{"formula": "Cs3(NO3)I2", "sg": "#150", "xc": "r2SCAN+rVV10", "formation energy [eV/atom]": -1.38}
{"formula": "YRu2Si2", "sg": "#139", "xc": "r2SCAN meta-GGA", "formation energy [eV/atom]": -0.97}
{"formula": "LiPt2Be", "sg": "#166", "xc": "r2SCAN meta-GGA", "formation energy [eV/atom]": -0.56}
{"formula": "KPdAgAs2", "sg": "#63", "xc": "r2SCAN+rVV10", "formation energy [eV/atom]": -0.30}
{"formula": "RaAcPt2", "sg": "#31", "xc": "r2SCAN meta-GGA", "formation energy [eV/atom]": -0.98}
{"formula": "LiMgB", "sg": "#62", "xc": "r2SCAN meta-GGA", "formation energy [eV/atom]": -0.04}
{"formula": "LaHO", "sg": "F-43m", "xc": "r2SCAN meta-GGA", "formation energy [eV/atom]": -2.40}
{"formula": "Ba2AsBr", "sg": "#166", "xc": "r2SCAN+rVV10", "formation energy [eV/atom]": -1.89}